Calculations on Mg3VO4 [P2/c] with r²SCAN+U yield a heat of formation of -2.8 eV/atom.

Calculations on Mg2MnTi3O8 [R-3m] with r2SCAN yield a heat of formation of -3.0 eV/atom.

With r2SCAN, we obtain for LiAg2Sb [Pmmn] a spin polarization of the current (negative for minority spin) of 0.00 %, a smallest principal plasma frequency of 1.68 eV, an ωp (maximum over directions) of 1.97 eV, a ρλ figure of merit of 100.2 10⁻¹⁶ Ω m², a ρλ along the best axis of 86.0 10⁻¹⁶ Ω m² and a highest ρλ among the transport axes of 117.1 10⁻¹⁶ Ω m².

With r²SCAN+U, we obtain for NaAgCo2O4 [P-3m1] a modulus of rigidity of 68 GPa and an E-modulus of 181 GPa.

With full matrix elements in PBEsol, on HSE06's bands, we obtain for rosiaite-type calcium metaantimonate (carriers: electrons) a full-matrix-element electron mobility of 92 cm²/Vs.

Calculations on the (010) surface of Pb2Fe2Si2O9 [Pbcn] with r²SCAN+U yield a surface energy σ of 0.6 J/m².

Calculations on LaRh2Be3 [P6/mmm] with LDA yield a bulk elastic modulus of 141 GPa.

With r²SCAN+U, we obtain for BaMoO3 [P4/mmm] a modulus of rigidity of 97 GPa and an E-modulus of 244 GPa. When BaMoO3 (cubic perovskite, Pm-3m) is measured, the shear modulus is 94 GPa.

Calculations on the (131) surface of SmNiB4 [Cmmm] (no spin) with r2SCAN yield a work function of 3.7 eV.

Calculations on Ag2CuAsS4 [Pc] with r2SCAN yield a maximum directional lattice thermal conductivity at 300 K from the Boltzmann transport equation with r2SCAN of 0.49 W/(m·K).

With vdW-DF-cx, we obtain for PtS2 [P-3m1] a heat of formation of -0.4 eV/atom. In experiments on it, the formation enthalpy is -108.8 kJ/mol.

With strained cells' levels (r²SCAN, without spin-orbit coupling), we obtain for Ge4Te3Se [R3m] (temperature: 900, bands: hse06, carriers: electrons, doping: 19) an electron deformation potential of 2.9 eV.

With r²SCAN+rVV10, we obtain for Ag2HgSnTe4 [I-4] a heat of formation of -0.1 eV/atom.

With r2SCAN, we obtain for the (32-51) surface of Lu3YC3 [R3c] (remark: may be polar) a surface energy σ of 1.7 J/m².

With G0W0 from r²SCAN, we obtain for TiNbC2 [I41/amd] a G0W0 electron lifetime at 2 eV of 8.8 fs, a λ_IMFP of electrons at an energy of 2 eV (G0W0) of 3.7 nm, a λ_IMFP of electrons at an energy of 5 eV (G0W0) of 1.5 nm, a hot-hole lifetime at 2 eV (G0W0) of 15.0 fs and a hole IMFP at 2 eV (G0W0) of 10.9 nm.

Calculations on the (001) surface of ZnB12C2 [Imma] with r2SCAN (remark: may be polar) yield a surface energy σ of 2.4 J/m².